Calculated properties

With DFT-r2SCAN, we obtain for a hexagonal SrPdAs(10-12) slab (P63/mmc) (PdAs termination above 2 Sr) an outward relaxation of surface Pd atoms relative to the slab center of -0.08 Å and an outward relaxation of surface As atoms relative to the slab center of -0.14 Å.

With DFT-r2SCAN, we obtain for the (112) surface of Y2Ni3PdGa4 (P-4m2) (ending in NiGa over Y2NiPdGa2) an outward relaxation of surface Ga atoms relative to the slab center of 0.02 Å and an outward relaxation of surface Ni atoms relative to the slab center of -0.33 Å.

With r2SCAN+rVV10, we obtain for a tetragonal In2GaAs3(001) slab (I-4m2) (a half layer of Ga termination above As) an outward relaxation of surface Ga atoms relative to the slab center of -1.18 Å.

Calculations on an orthorhombic barium orthosilicate(001) slab (Pnma) (Ba termination above 2 O) with DFT-r2SCAN yield an outward relaxation of surface Ba atoms relative to the slab center of -0.12 Å.

With DFT-r2SCAN, we obtain for the (001) surface of Eu2AuGe3 (Fmmm) (ending in half a plane of Eu over 2 Ge) an outward relaxation of surface Eu atoms relative to the slab center of -0.07 Å.

With DFT-r2SCAN, we obtain for the (110) surface of MoZn7 (Fm-3m) (ending in half a plane of Zn over MoZn3) an outward relaxation of surface Zn atoms relative to the slab center of -0.16 Å.

With DFT-r2SCAN, we obtain for a tetragonal Sr2CuFeO3S(001) slab (P4/nmm) (a half layer of Cu termination above S) an outward relaxation of surface Cu atoms relative to the slab center of -0.56 Å.

Calculations on an orthorhombic SrAuIn(001) slab (Pnma) (Sr termination above Au) with DFT-r2SCAN yield an outward relaxation of surface Sr atoms relative to the slab center of 0.01 Å.

With DFT-r2SCAN, we obtain for a tetragonal CeCo2Si2(103) slab (I4/mmm) (Co termination above Si) an outward relaxation of surface Co atoms relative to the slab center of -0.27 Å.

With r2SCAN+U, we obtain for an orthorhombic perovskite ScVO3(001) slab (2 O termination above O) an outward relaxation of surface O atoms relative to the slab center of -0.18 Å.

Calculations on a monoclinic lithium tellurite(001) slab (C2/c) (Te termination above O) with r2SCAN+rVV10 yield an outward relaxation of surface Te atoms relative to the slab center of 0.01 Å.

With DFT-r2SCAN, we obtain for the (10-11) surface of VCo2Ni (R-3m) (ending in half a plane of Ni over 2 Co) an outward relaxation of surface Ni atoms relative to the slab center of -0.10 Å.

With r2SCAN+U, we obtain for the (120) surface of CuNi9O10 (P-1) (ending in O over CuNi9O8) an outward relaxation of surface O atoms relative to the slab center of 0.07 Å.

Calculations on a trigonal Al4Cr2O9(0001) slab (P-3c1) (Al termination above 3 O) with r2SCAN+U yield an outward relaxation of surface Al atoms relative to the slab center of -0.74 Å.

Calculations on a hexagonal SmPdSb(10-10) slab (P63/mmc) (a half layer of Sm termination above PdSb) with DFT-r2SCAN yield an outward relaxation of surface Sm atoms relative to the slab center of -0.53 Å.

With r2SCAN+rVV10, we obtain for a monoclinic Sb4(P2Se6)3(001) slab (P21/c) (Se termination above Se) an outward relaxation of surface Se atoms relative to the slab center of -0.07 Å.

Calculations on an orthorhombic Sn2IF3(010) slab (Cmcm) (a half layer of I termination above 2 Sn) with DFT-r2SCAN yield an outward relaxation of surface I atoms relative to the slab center of -0.18 Å.

Calculations on a tetragonal CaPdBN(101) slab (P4/nmm) (Ca termination above Pd) with DFT-r2SCAN yield an outward relaxation of surface Ca atoms relative to the slab center of -0.38 Å.

With r2SCAN+U, we obtain for a cubic Ba2MnUO6(100) slab (Fm-3m) (a half layer of Ba2O2 termination above MnUO4) an outward relaxation of surface O atoms relative to the slab center of -0.06 Å and an outward relaxation of surface Ba atoms relative to the slab center of -0.38 Å.

Calculations on a monoclinic Sr2VN3(021) slab (C2/c) (Sr termination above N, Sr (out of SrN), N (out of SrN), V, N and SrN) with DFT-r2SCAN yield an outward relaxation of surface Sr atoms relative to the slab center of -0.09 Å.

Calculations on a rhombohedral Ho7PtI12(31-42) slab (R-3) (Ho termination above Ho5PtI12) with r2SCAN+rVV10 yield an outward relaxation of surface Ho atoms relative to the slab center of -0.47 Å.

With DFT-r2SCAN, we obtain for a hexagonal SrZnSi(0001) slab (P63/mmc) (a half layer of Sr termination above ZnSi) an outward relaxation of surface Sr atoms relative to the slab center of -0.38 Å.

Calculations on a perovskite LiNiH3(110) slab (a half layer of H termination above LiNiH) with DFT-r2SCAN yield an outward relaxation of surface H atoms relative to the slab center of -0.23 Å.

With DFT-r2SCAN, we obtain for a tetragonal BaAgInGe2(112) slab (I-4m2) (Ge termination above BaAgIn) an outward relaxation of surface Ge atoms relative to the slab center of -0.09 Å.